First-principles data

When trigonal scandium indium oxide Sc4In2O9 (space group P-3c1) is calculated with DD-r2SCANH with spin-orbit coupling, the computed bandgap energy is 6.38 eV.
When Li2CdSnTe4 (space group I-4) is calculated with HSE06, the computed bandgap energy is 1.82 eV.